Computed values

compound & system & functional & remark & greatest force pulling the F back [eV/Å] & rise of the F at the greatest force [Å] & angle of its flight from the normal (as the F comes clear) [degrees] & kinetic energy of its lateral motion (as the F comes clear) [eV] & kinetic energy of the slab (as the F comes clear) [eV] & largest displacement in the slab (as the F comes clear) [Å] \\
\hline
initially bare TiN(100), with N replaced by 3 F at 2.8 per nm² & recoil ejection of F from the surface, kick along the outward normal to the F atom, which has 4 F-Ti bonds to the surface and lies 2.13 Å below the highest atom, 0.71 nm² cell at 0 K, one trajectory after a recoil of 7.93 eV & r²SCAN molecular dynamics & the fragment may still share charge with the slab where its flight was stopped & 2.72 & 1.43 & 26 & 0.43 & 0.32 & 0.27 \\